With scalar-relativistic PBE0, we obtain for the Lu + Hf system (two neutral atoms in free space) (lowest electronic state found, relative to the separate atoms) (remark: not checked against measurements; lacks spin-orbit coupling, which matters here) an interatomic potential energy U(r) at r = 1.8 Å of 5.829 eV, an interatomic potential energy U(r) at r = 2 Å of 1.702 eV, an interatomic potential energy U(r) at r = 2.2 Å of -0.202 eV and an interatomic potential energy U(r) at r = 2.4 Å of -1.009 eV.
With scalar-relativistic LDA, we obtain for the Fe + Kr system (two neutral atoms in free space) (lowest electronic state found, relative to the separate atoms) (remark: not checked against measurements) an interatomic potential energy U(r) at r = 1.2 Å of 43.94 eV, an interatomic potential energy U(r) at r = 1.3 Å of 28.37 eV, an interatomic potential energy U(r) at r = 1.4 Å of 18.14 eV, an interatomic potential energy U(r) at r = 1.5 Å of 11.53 eV, an interatomic potential energy U(r) at r = 1.6 Å of 7.279 eV and an interatomic potential energy U(r) at r = 1.8 Å of 2.851 eV.
Calculations on the K + Cd system (two neutral atoms in free space) (lowest electronic state found, relative to the separate atoms) with scalar-relativistic CCSD(T) (remark: not checked against measurements) yield an interatomic potential energy U(r) at r = 3.5 Å of -0.005 eV.
With scalar-relativistic PBE0, we obtain for the Rb + Ru system (two neutral atoms in free space) (lowest electronic state found, relative to the separate atoms) (remark: not checked against measurements) an interatomic potential energy U(r) at r = 0.3 Å of 9920.8 eV, an interatomic potential energy U(r) at r = 0.35 Å of 6674.3 eV, an interatomic potential energy U(r) at r = 0.4 Å of 4733.7 eV, an interatomic potential energy U(r) at r = 0.45 Å of 3363.3 eV, an interatomic potential energy U(r) at r = 0.5 Å of 2401.0 eV and an interatomic potential energy U(r) at r = 0.6 Å of 1326.7 eV.